- amorphous-phase InGaZnO₄, Ga atom (bonded to 4 O; 3.35 Å from the defect) at an O vacancy holding one H (charge -1; as H on metal; the missing O was bonded to 2 In and 1 Zn; nearest metals In at 1.9 Å, Zn at 2.2 Å, In at 2.2 Å, Ga at 3.3 Å and Ga at 3.6 Å): r2SCAN (remark: not checked against measurements; a learned potential made the glass; it may ionize in a larger cell; metals trap two of the electrons, and in HSE06 such forms are almost never as stable as charge +1; includes a lasting rearrangement of the glass; without the cell's charged background, about 0.2 eV higher per unit of positive charge; with the core hole its sign may differ) Ga 1s binding energy shift without final-state effects, relative to the Ga average in the defect-free film -0.29 eV, initial-state contribution to the Ga 1s binding energy shift, referenced to the same atom with no defect present -0.03 eV